{"formula": "clean W(110)", "case": "reaction Hf(OtBu)4 → C16H35HfO4* + H* (by C-H scission; Hf(OtBu)4 = tetrakis(tert-butoxo)hafnium) at a full inhibitor layer of ethanol (bound by EtOH → C2H5O* + ½ H2; 6.7 per nm²), 1.48 nm² supercell, gas pressure 10 Pa", "xc": "transition-state theory on r2SCAN+rVV10", "remark": "not checked against measurements; an unconfirmed saddle; with estimated vibrations", "Arrhenius activation energy of the reaction from the adsorbed state (250 °C) [eV]": 2.36, "log10 of the prefactor of the reaction from the adsorbed state in s⁻¹ (250 °C)": 9.7, "log10 of the rate constant of the reaction from the adsorbed state in s⁻¹ (250 °C)": -13.0, "log10 of the reaction probability per collision (250 °C)": -27.3}